Calculated properties

We ran DFT-HSE06 on the point defect Mn_Si in 4H-SiC (#186) (4H polytype, charge -2, spin 5/2, on the hexagonal site of Si, about C3v symmetry, nucleus: C with 4 Si at 1.86 to 1.90 Å, 4.78 Å from the atom with the most spin, mean of 9 alike) and found that its isotropic ¹³C hyperfine coupling a is 1.85 MHz, its axial ¹³C hyperfine coupling b (A∥ = a + 2b) is 0.32 MHz, its net spin on the atom (in its Voronoi cell) is 0.009 electrons, its net s spin on the atom (in its PAW sphere) is 0.001 electrons and its net p spin on the atom (in its PAW sphere) is 0.004 electrons.